Simulation summary

[r2SCAN] a-InZnO (In:Zn = 5:1), O atom (bonded to 3 In and 1 Zn; 3.25 Å from the defect) at an O vacancy (charge +2; the missing O was bonded to 4 In and 1 Zn; nearest metals Zn at 2.2 Å, In at 2.5 Å, In at 2.6 Å, In at 2.7 Å and In at 2.8 Å) (remark: such values missed their lab check; a learned potential made the glass): C_Q(¹⁷O) = -1.75 MHz, quadrupole asymmetry parameter η = 0.86
[ωB97M-V//ωB97X-D3(BJ)] gas-phase cleavage of the parent ion TaCl4(OH)⁺ into the fragment ion TaCl3(OH)⁺ and atomic Cl (remark: not checked against measurements): fragmentation energy at 0 K = 0.50 eV
[r²SCAN+rVV10//rev-vdW-DF2] CH3CH(CH3)O* → CH3CHCH3* + O* on the Si-terminated C54-TiSi2(111) surface (remark: the same calculation in rev-vdW-DF2 missed its lab check): forward activation barrier from the adsorbed reactant = 1.08 eV
[transition-state theory on r²SCAN+rVV10] clean Mo(110) surface, dicarbonyl(methylcyclopentadienyl)(nitrosyl)molybdenum adsorbed on a full inhibitor layer of bis(dimethylamino)dimethylsilane (bound by SiMe2(NMe2)2 → SiC6H17N2* + ½ H2; 2.0 per nm²), 1.54 nm² slab cell, gas phase at 10 Pa (remark: not checked against measurements; with estimated vibrations): log10(θ) at adsorption-desorption equilibrium for the intact molecule, 250 °C, reactions ignored = -8.0
[HSE06] 4H-SiC in P6_3mc, Zn_Si, lowest-energy configuration for each charge state (remark: the spin is unsure; not checked against measurements): Ω_rel at q = 0 = 5.1 Å^3, rate of change of formation energy with (001) in-plane biaxial tensile strain at charge 0 = -65 meV/%, strain derivative of the defect formation energy under uniaxial tension along [100], charge state 0 = -26 meV/%
[r²SCAN+rVV10] hydroxylated bixbyite In2O3(111), with 3.4 bridging OH per nm², after adsorbing 2.3 HCl per nm², 1.78 nm² cell (remark: a rebuilt layer, which a real surface needn't reach): mean atoms-in-molecules (AIM) charge by Bader partitioning for added H with O coordination number 1 = 0.61 e, mean H-O bond length for added H bonded to 1 O = 0.984 Å
[RPBE//r²SCAN+rVV10] fivefold-coordinated site on the α-AlF3 (01-12) surface, reaction AlH2* + F* + SiH4(g) → AlH3* + SiH3F(g) at a top Al atom (originally bonded to 5 F), 1.92 nm² surface cell (remark: not checked against measurements): ligand uptake energy (negative = exothermic) = 0.89 eV
[RPBE//rev-vdW-DF2] SiO(ads) → O(ads) + Si(ads) on IrSi(011) (Si termination, cell axes b < a < c): forward activation barrier from the adsorbed reactant = 1.70 eV, apparent activation barrier, referenced to the gas-phase reactant = -0.96 eV
[rev-vdW-DF2] MoBr* → Mo* + Br* on Si-terminated Mo5Si3(110) (remark: this method missed its lab check; the barrier may be too low, as DFT didn't follow the whole path): forward activation barrier from the adsorbed reactant = 1.34 eV
[optB88-vdW//rev-vdW-DF2] ScAl3 in Pm-3m, (211) facet, outer planes as cut: AlSc/Al2/AlSc/Al2 at depths of 0.0/0.8/1.7/2.5 Å (remark: not checked against measurements): vacuum work function = 4.03 eV
[ωB97M-V//PBE0-D3(BJ)] gas-phase reaction SiH3Cl → SiHCl + H2 (remark: this method missed its lab check): H_TS − H_reactants at 298 K, single step = 261.2 kJ mol⁻¹, ΔG^‡ for one step at 298 K, 1 bar = 256 kJ mol⁻¹, ΔG^‡ for one step at 500 K, 1 bar = 253 kJ mol⁻¹, ΔG^‡ for one step at 700 K, 1 bar = 250 kJ mol⁻¹
[transition-state theory on r²SCAN+rVV10] a single Mo adatom on TiN(111), with a full layer of O in the places of the next N (remark: this method missed its lab check on barriers; an idealized termination): rate constant k_hop(25 °C) per path, easiest direction = 0.027 s⁻¹, rate constant k_hop(100 °C) per path, easiest direction = 24 s⁻¹, rate constant k_hop(250 °C) per path, easiest direction = 55000 s⁻¹, rate constant k_hop(400 °C) per path, easiest direction = 4e+06 s⁻¹
[r2SCAN] C54 TiSi2(001) / 7 atomic planes of Ta-terminated rock-salt TaN(111) / C54 TiSi2(001) junction, stack read upward, surface cells matched 3:7:3, imposed strain up to 0.4%, close-packed-row misorientation 18° at the first interface and 18° at the second, lattice constants increasing from a to c (remark: an idealized interface; a lower structure may exist): net QTAIM charge per unit area of the lower TiSi2 = -2.1 e/nm², Bader charge transfer per unit area, TaN (positive when the TaN donates electrons) = 4.2 e/nm², net Bader charge per unit area on the top TiSi2 = -2.1 e/nm²
[LAK on r²SCAN geometries] amorphous In-Ga oxide (In:Ga = 3:1), O atom (bonded to 2 In and 1 Ga at 1.81 to 2.24 Å), defect-free, quenched sample 2 (remark: such values missed their lab check; a learned potential made the glass): C_Q(¹⁷O) = 3.68 MHz
[PBEsol + Landauer transport] the C11b WSi2(110) / 7 atomic planes of N-terminated rock-salt TaN(111) / C11b WSi2(110) junction, listed from the bottom up, matched at 3:7:3 surface cells, strained by up to 3.4%, each crystal's close-packed rows turned from the last one's by 19° then 19° (remark: the same calculation in r2SCAN missed its lab check on sharp joins of pure metals; an idealized interface; a layer is distorted or partly rebuilt; sensitive to the cell, as the crystal has few channels; a lower structure may exist): RA = 33.2 fΩ m², electron reflection coefficient R (mean) = 82.5 %, Landauer conductance per unit area = 0.02484 ×10¹⁵ S/m²
[RPBE] adsorbed OH on bare Ni(111), associative (non-dissociative) adsorption at 1.20 nm⁻²: d_min(O_ads-Ni_surf) = 1.99 Å
[r2SCAN] F (interstitial) at the TiSi2(001)∥TiN(111) coincidence interface (Strukturbericht C54 TiSi2, Ti-terminated TiN), 1 solute per 1.38 nm², 7:19 surface-cell coincidence, twist 4.2°, TiN strain -3.1% and -3.6%, axes set so that a < b < c (remark: this method missed its lab check; an idealized interface, with no sites tried inside the TiN; may not be fully relaxed; the host has moments that may be an artifact; the interface was relaxed in a higher electronic state; the conductor would break within itself first): Rice-Wang change in cleavage work per impurity atom (negative when embrittling), impurity left on the TiSi2 side of the cleaved interface = -1.73 eV, areal change in work of separation caused by the solute (negative if embrittling), solute on the TiSi2 fracture surface = -0.20 J/m^2
[r²SCAN+rVV10] unsupported ultrathin film of alpha-phase Al2O3 (corundum, R-3c) consisting of 8 cation layers parallel to (10-10), bare slab, Miller indices for a 4.8 × 4.8 × 13.0 Å cell (remark: not checked against measurements; the k-mesh can miss a band edge): two-surface average ionization energy (IE) = 7.23 eV, mean electron affinity of the two faces = 2.69 eV, theoretical band-gap energy (counting any surface states) = 4.54 eV
[HSE06 on r²SCAN geometries] amorphous 1:1:2 indium-gallium-zinc oxide, O atom (bonded to 2 In and 1 Ga; 3.78 Å from the defect) at interstitial H (charge -1; as H on metal; nearest metals In at 1.8 Å, In at 1.9 Å, Zn at 2.2 Å, Zn at 2.9 Å and Zn at 3.2 Å) (remark: such values missed their lab check; a learned potential made the glass; usually not the lowest form at this charge; includes a lasting rearrangement of the glass): C_Q(¹⁷O) = 4.22 MHz
[PW6B95-D3(BJ)//ωB97X-D3(BJ)] gas-phase oxidative addition of SiH4 to Co(CH2CHCH2)(CO)2 to form CoH(CH2CHCH2)(SiH3)(CO)2 (remark: the same calculation in ωB97M-V missed its lab check on activation energies; part of the path wasn't followed, so the barrier may be higher): ΔH‡ (298 K, singlet, vs. separated reactants) = -1.0 kJ mol⁻¹
[r2SCAN] amorphous In-Ga-Zn oxide (In:Ga:Zn = 2:2:1), In atom (bonded to 6 O; 2.95 Å from the defect) at interstitial H (charge +1; as a hydroxyl; nearest metals Ga at 2.3 Å, Zn at 2.5 Å, Zn at 2.9 Å, In at 3.0 Å and In at 3.1 Å) (remark: not checked against measurements; a learned potential made the glass; without the cell's charged background, about 0.2 eV higher per unit of positive charge; with the core hole its sign may differ): initial-state In 1s core-level binding energy shift relative to the In average in the defect-free film = -0.33 eV, initial-state In 1s core-level binding energy shift relative to the same atom in the defect-free structure = 0.10 eV
[ωB97M-V//ωB97X-D3(BJ)] gas-phase dissociation SbMe → Sb + CH3 (remark: not checked against measurements): D_0 = 2.12 eV
[r2SCAN] Cu in Fm-3m, Ti-C pair (Ti on Cu's site and interstitial C), 108-site supercell, 1.93 Å apart, sharing 4 host neighbours, C beside 5 Cu: closest C-Cu contact = 1.91 Å
[PBEsol] 6-atom Pt cluster on clean beta-phase Mo2N(001), lowest total energy among the structures sampled, no cluster-surface reaction (remark: the same calculation in r2SCAN+rVV10 missed its lab check; the program warned about an electronic state): binding energy per atom relative to free atoms (positive = bound) = 6.38 eV
[LAK on r²SCAN geometries] amorphous phase of InGaZnO4 (3 K/ps quench), O atom (bonded to 2 In, 1 Ga and 1 Zn; 2.78 Å from the defect) at interstitial H (charge -1; as a hydroxyl; nearest metals In at 2.3 Å, Ga at 2.5 Å, In at 2.5 Å, Ga at 2.8 Å and Zn at 3.0 Å) (remark: such values missed their lab check; a learned potential made the glass; metals trap two of the electrons, and in HSE06 such forms are almost never as stable as charge +1): C_Q(¹⁷O) = -1.67 MHz
[r2SCAN] hcp-Zr (21-32) twin GB (remark: this method missed its lab check): grain boundary energy = 0.666 J/m^2, area-normalised excess volume = 0.03 Å
[r²SCAN+rVV10] isolated Ni adatom on an unsupported 1T-ZrS2 monolayer (remark: such values missed their lab check): E(+/2+) - E_VBM = -0.05 eV, E_CBM - E(+/2+) = 1.59 eV, (+2/+1) transition level referenced to vacuum = -6.85 eV, E(0/+) - E_VBM = 0.49 eV, E_CBM - E(0/+) = 1.05 eV, (+1/0) transition level referenced to vacuum = -6.31 eV
[ωB97M-V/SMD//B3LYP-D4] the aqueous cleavage of the Si-O bond of Si-OH at a corner of the cage Si4O6, whose other corners bear H (a cluster model of SiO2) by H3PO4, 3 further explicit waters, etchant at 1 mol/L, associative path (remark: this method missed its lab check; the change with temperature is unreliable): effective activation Gibbs energy at 80 °C (maximum rise above the lowest preceding minimum, reactants included) = 64.4 kJ mol⁻¹, log10 of the pseudo-first-order Eyring rate constant per bond in s⁻¹ at 80 °C and 1 mol/L etchant = 3.3, effective activation Gibbs energy at 160 °C (maximum rise above the lowest preceding minimum, reactants included) = 81.5 kJ mol⁻¹, log10 of the pseudo-first-order Eyring rate constant per bond in s⁻¹ at 160 °C and 1 mol/L etchant = 3.1
[r²SCAN+rVV10//rev-vdW-DF2] reaction 4/9 RhAl(s) + AlH(CH3)2(g) → 2/9 Rh2Al5(s) + 1/12 Al4C3(s) + 7/4 CH4(g) (remark: this method missed its lab check, putting depositions too far uphill): E_elec(products) − E_elec(reactants) = -1.99 eV, Gibbs free energy change at 200 °C for gaseous reactants and products each at 1 bar = -1.99 eV, Gibbs free energy change at 300 °C for gaseous reactants and products each at 1 bar = -2.01 eV, Gibbs free energy change at 400 °C for gaseous reactants and products each at 1 bar = -2.03 eV
[PBE0-D3(BJ)//ωB97X-D3(BJ)] electron ionization of gaseous CH2SH with neutral loss of CH2 to leave SH⁺ and 2 free electrons, parent molecule: sulfanylmethyl radical (remark: not checked against measurements): thermodynamic threshold (T = 0 K) = 14.22 eV
[r²SCAN-D4//ωB97X-D3(BJ)] the gas-phase dissociation SnF(OH) → Sn(OH) + F (remark: not checked against measurements): D_0 = 5.34 eV
[HISS] interstitial hydrogen near the interfaces of SiO2 with the two polar faces of GaN, 0.1 Å deep in a-SiO2 from interface 2 with the (000-1) N face of GaN, coordination 1 N (q = +1), 1 Si (q = -1) (remark: one site in one model; the H stays a proton, with its electrons on the stack's own atoms; the same calculation in HSE06 missed its lab check): effective correlation energy U for defect charge q = 0 = -1.37 eV